Within BEEF-vdW, iodine incorporated on the selenium sublattice (ISe) (site 1 of 3) in Cs2GeSe3 (C2/m, monoclinic) (1 out of 18) is found to have a total spin moment per cell of 1.001 Bohr magnetons and a maximum spin magnetic moment on a single atom of 0.123 Bohr magnetons.